formula; space group; case; functional; remark; result
1T-PtSe2; P-3m1; +0.75% biaxial strain in the (0001) plane; rev-vdW-DF2; -; frequency of the lowest Γ-point optical mode (negative values denote imaginary frequencies) 156.5 cm-1
hexagonal SrTa₄O₁₁; P6₃22; +1% uniaxial strain along [1-100]; PBEsol; -; m_e* 2.07 m_e
monoclinic MnPt₂Se₆; C2/m; spins alternating (110) planes; rev-vdW-DF2; -; "highest spin moment of any atom 2.918 μ_B; energy difference ΔE with respect to the ferromagnetically initialised state 9.76 meV per Mn atom"
orthorhombic TaNiCu₂; Pmmn; -; EAM (force field); -; "shear modulus (VRH average) 60.40 GPa; E_VRH 160.5 GPa; ν_VRH 0.328; polycrystalline P-wave velocity 4.404 km s⁻¹; shear sound speed (polycrystalline) 2.226 km s⁻¹; θ_D^el 320.2 K"
Mg2Pb4I11Br; Pm; -; r²SCAN+rVV10; -; frequency of the lowest Γ-point optical mode (negative values denote imaginary frequencies) 12.13 cm-1
rhombohedral Sc₅SeP₄; R3̄m; -; r2SCAN; -; incompressibility 99 GPa
MnCo2Ni9; P4/mmm; -; PBEsol; -; magnetic moment 1.03 μB per atom
orthorhombic Ni₂Co₃Ru₅; Amm2; Amm2 order with 60% unlike pairs; PBEsol+DMFT; -; "largest local d moment surviving at long times in the paramagnet 0.613 μ_B; maximum short-time (τ = 0) d-shell moment 1.593 μ_B; effective mass enhancement 1.580"
cubic RuPtP; F4̄3m; -; rev-vdW-DF2; -; "near-Fermi-level density of states (DOS, window half-width ≈ 0.2 eV) 0.348 states/eV per atom; Fermi-surface average of v_F 8.345 10⁵ m/s"
orthorhombic HfZrV₆Ge₄; Amm2; -; PBEsol; -; near-Fermi-level density of states (DOS, window half-width ≈ 0.4 eV) 0.571 states/eV per atom
rhombohedral Mg₂ScPd₉; R3̄m; at 8 GPa; r2SCAN; -; "unit-cell edge length a 5.082 angstrom; lattice parameter c 25.98 angstrom; mass density 9.015 g/cm^3; average nearest-neighbor distance ⟨d_NN⟩ 2.651 angstrom; shortest Sc nearest-neighbour distance 2.934 angstrom; first-shell Sc bond distance (max.) 2.934 angstrom"
tetragonal ordered W₀.₇₅Mo₀.₂₅O₃; I4mm; at 3 GPa; MS2; doubtful; reciprocal of the direction-averaged inverse hole effective mass 1.596 m_e